| formula | space group | system | functional | result | experiment |
|---|---|---|---|---|---|
| 3R-MoSe<sub>2</sub> | - | - | rVV10 | a-axis lattice constant 3.360 angstrom; unit cell dimension c 19.60 angstrom; ρ<sub>calc</sub> 6.600 g cm⁻³; mean distance to the closest neighbouring atom 2.569 angstrom; mean spacing of neighbouring layers 6.532 angstrom | a = 3.292, c = 19.392 Å (3R); MoSe2 (2H, P63/mmc): density = 6.9 g/cm³ |
| P1 Pb1 S1 Y1 | P4/mmm, No. 123 | - | GGA-PBE | a-axis lattice constant 4.106 angstrom; unit cell dimension c 5.835 angstrom; ρ<sub>calc</sub> 6.063 g cm⁻³; mean distance to the closest neighbouring atom 2.903 angstrom; minimum interatomic distance 2.903 angstrom | - |
| hexagonal InN | - | - | GGA-PBE | a-axis lattice constant 3.583 angstrom; unit cell dimension c 5.791 angstrom | a = 3.548 Å (hexagonal) |
| sodium zinc arsenide NaZnAs | P4/nmm, No. 129 | (001) biaxial strain, ε<sub>∥</sub> = +2.25% | GGA-PBEsol | a-axis lattice constant 4.217 angstrom; unit cell dimension c 6.941 angstrom | unstrained NaZnAs (C38, P4/nmm): a = 4.176, c = 7.088 Å |
| Au | - | (110) thin film, film thickness ~13 Å | GGA-PBEsol | a-axis lattice constant 2.886 angstrom; unit-cell parameter b 4.082 angstrom; mean distance to the closest neighbouring atom 2.822 angstrom; vertical distance between the top and bottom atoms 11.32 angstrom | - |
| magnesium zinc oxide Mg<sub>5</sub>Zn<sub>2</sub>O<sub>7</sub> | C2/m, No. 12 | - | GGA-PBE | a-axis lattice constant 10.01 angstrom; unit-cell parameter b 3.025 angstrom; unit cell dimension c 9.064 angstrom; β (conventional cell) 95.68 degrees | - |
| rutile WO2 | P42/mnm | - | GGA-PBEsol | a-axis lattice constant 4.966 angstrom; unit cell dimension c 2.678 angstrom; ρ<sub>calc</sub> 10.86 g cm⁻³; mean distance to the closest neighbouring atom 1.968 angstrom; minimum interatomic distance 1.968 angstrom | WO2 (monoclinic, P21/c): density = 10.8 g/cm³ (298 K) |
| half-Heusler TiNiSi | - | - | GGA-PBEsol | a-axis lattice constant 5.517 angstrom | - |